| Compound | Space group | System | Functional | Result |
|---|---|---|---|---|
| In2SbTe | P4/mmm, no. 123 | - | DFT (PBEsol) | elastic-constant Debye temperature T_D 201.3 K |
| PdNiGaAl | P4mm | - | SCAN | ΔH_f -0.7 eV/atom |
| pyrite-type SnO2 | Pa-3 | +1% uniaxial strain along [111] | PBEsol+D3 | elastic strain energy 0.977 meV per atom; uniaxial stress (tension positive) 2.754 GPa |
| Y2ZrP3 | I4/mmm | -1% biaxial strain in the (001) plane | r2SCAN meta-GGA | min. optical phonon freq. at Γ (imag. as negative) 106.6 cm⁻¹ |